According to HSE06, the Ba-F pair (Ba_Hf–F_O) in baddeleyite-type hafnium oxide (charge 0, spin 1/2, on the O site with 3 Hf at a mean 2.08 Å, about C1 symmetry, nucleus: Ba with 1 F at 2.40 Å and 7 O at 2.40 to 3.25 Å, part of the defect, 4.43 Å from the atom with the most spin) (remark: this charge is never the stable one; the isotropic part lacks core polarization) has a principal ¹³⁷Ba hyperfine value (smallest in size) of 56.6 MHz, a principal ¹³⁷Ba hyperfine value (middle in size) of 57.0 MHz and a principal ¹³⁷Ba hyperfine value (largest in size) of 139 MHz.
At the r2SCAN level, a Ga atom (bonded to 5 O; 3.00 Å from the defect) at an O vacancy holding two H (charge 0; as two H on metals; the missing O was bonded to 1 In and 2 Ga; nearest metals Ga at 2.0 Å, In at 2.0 Å, Ga at 2.4 Å, Ga at 3.0 Å and Ga at 3.2 Å) in amorphous indium-gallium oxide (1:5 In:Ga) (remark: such values missed their lab check; a learned potential made the glass) shows a ⁷¹Ga quadrupolar coupling constant C_Q of 42.4 MHz and a quadrupole asymmetry parameter η of 0.64.
According to r2SCAN+rVV10 on rescaled rev-vdW-DF2 geometries, As in place of one Ni atom 1.7 Å below the ferromagnetic Ni(100) surface (remark: the same calculation in rev-vdW-DF2 missed its lab check on pure metals) has an As_Ni defect formation energy with chemical potentials from gas-phase AsH3 minus 3/2 H2 for As and the ferromagnetic elemental solid for Ni of -0.90 eV and an E_segr from a like site at 5.2 Å depth to this site (negative if exothermic) of 0.19 eV.
At the LAK on r2SCAN geometries level, an O atom (bonded to 3 In at 2.04 to 2.22 Å) in amorphous In-Ga-Zn oxide (In:Ga:Zn = 4:1:1) (defect-free, quenched sample 7) (remark: such values missed their lab check; a learned potential made the glass) shows a C_Q (e²qQ/h) of ¹⁷O of 4.65 MHz.